Formula & Space group & System & lab value & Theory & Remark & Calculated band gap [eV] \\
\hline
Ni$_{2}$CoGaO$_{6}$ & R3 & - & - & HSE06 & - & 1.75 \\
AcCuTeO$_{6}$ & P312 & - & - & PBEsol & - & 0.34 \\
Ga$_{2}$Al$_{4}$As$_{5}$P & P3m1 & - & - & HSE12 & - & 2.17 \\
NpGa$_{3}$ & P4/mmm & uniaxially strained by +2.25% along [110] & - & HSE06 & not the ground state & 0.00 \\
Na$_{2}$UO$_{4}$ (sodium monouranate) & Cmmm & - & - & HSE06 & - & 4.07 \\
Ga$_{2}$B$_{3}$N$_{5}$ & Cm & +1.5% isotropic strain within the (010) plane & - & GW (G0W0 from r2SCAN) & - & 4.05 \\
Cu$_{3}$AsTe$_{4}$ & Pmn2$_{1}$ & under biaxial strain of +1.5% in the (001) plane, other dimensions fixed & - & r2SCAN & - & 0.00 \\
FeTaNbO$_{6}$ & Cm & spin spiral, turn angle 120° & - & HSE06 & - & 2.89 \\
In$_{2}$Al$_{3}$PAs$_{4}$ & Imm2 & +2% isotropic strain within the (001) plane & - & PBEsol & - & 0.95 \\
K$_{3}$AlF$_{6}$ (tripotassium hexafluoroaluminate) & R$\bar{3}$ & - & - & MS2 & - & 7.05 \\
Ge2SnS2Te & P-3m1 & - & - & HSE06 & - & 0.23 \\
Sc$_{6}$BC & P2/m & +1.6% isotropic strain within the (001) plane & - & r2SCAN & - & 0.00 \\
antiperovskite Sr3SnO & Pm-3m & - & - & HSE06 & - & 0.22 \\
C$_{22}$H$_{8}$NiO$_{6}$S$_{12}$ & P2$_{1}$/c & at a pressure of 1.5 GPa & - & HSE06+D3(BJ) & - & 0.84 \\
C$_{20}$H$_{20}$S$_{2}$ & P$\bar{1}$ & at a pressure of 0.5 GPa & - & r2SCAN+D3(BJ) & - & 2.77 \\
TlMnF$_{3}$ (thallium manganese trifluoride) & Pm$\bar{3}$m & uniaxially strained by -2% along [001] & - & B3PW91 & - & 4.35 \\
Zr$_{3}$Co$_{3}$Zn$_{2}$Hg & Amm2 & under biaxial strain of -4.5% in the (001) plane, other dimensions fixed & - & HISS & - & 0.00 \\
Hf$_{2}$ZrMoN$_{2}$ & Amm2 & constrained to the Hf$_{2}$TiMoN$_{2}$ lattice & - & AM05 & - & 0.00 \\
Zr2Co2Li & Immm & - & - & r2SCAN & - & 0.00 \\
LiLuO2 & I41/amd & - & - & LDA (VWN) & - & 3.80 \\
Cr$_{3}$W$_{3}$Ge$_{2}$ & R32 & - & - & HSE06 & - & 0.00 \\
ordered Cs1.5Rb0.5KAs & No. 156 & on the lattice of Cs3RbK2Sb2 & - & HSE06 & - & 0.34 \\
SbGaSeTe$_{2}$ & R3m & at a pressure of 2 GPa & - & r2SCAN+rVV10 & - & 0.00 \\
Mg3Nb6O11 & P-3m1 & -2.25% biaxial strain in the (0001) plane, other dimensions held & - & MN12-SX & - & 1.22 \\
SrMoAsO$_{2}$ & P4/mmm & - & - & HSE06 & - & 0.00 \\
MgSc$_{2}$SnO$_{6}$ & R3 & - & - & GW (G0W0 from r2SCAN) & - & 5.90 \\
Cu2ZnSiS4 & Pmn21 & +1.5% uniaxial strain along [001], other dimensions held & unstrained Cu2ZnSiS4 (orthorhombic, wurtzite-derived, Pmn21): band gap 2.94 eV & HSE06 & - & 2.64 \\
Hf$_{5}$Al$_{2}$N$_{3}$ & R$\bar{3}$m & - & - & HSE06 & - & 0.00 \\
Ir$_{2}$Ni & P$\bar{3}$m1 & - & - & WC & - & 0.00 \\
SbSO & I4/mmm & at 6 GPa & - & r2SCAN & - & 0.00 \\
half-Heusler YNiSb & - & +1.6% isotropic strain within the (001) plane & - & GW (G0W0 from PBE) & - & 0.76 \\
purple plague (gold dialuminide) & Fm$\bar{3}$m & shear strain of +3% between the [001] and [110] directions & unstrained AuAl2 (Fm-3m): band gap 0 eV (a metal, no gap) & r2SCAN & - & 0.00 \\